Computed values

Calculations on an O atom (bonded to 2 Ga and 1 Zn; to 3 Ga without the defect; 2.61 Å from the defect) at an O vacancy with one H 2.5 Å away (charge -1; as H on metal; the missing O was bonded to 2 Ga and 2 Zn; the metals nearest to the vacant site are Zn at 1.6 Å, Ga at 2.1 Å, Ga at 2.2 Å, Zn at 2.4 Å and Ga at 3.6 Å) in amorphous Ga-Zn oxide (Ga:Zn = 2:1) with HSE06 on r2SCAN geometries (remark: such values missed their lab check; a learned potential made the glass; metals trap two of the electrons) yield a NQCC C_Q for ¹⁷O of -5.09 MHz.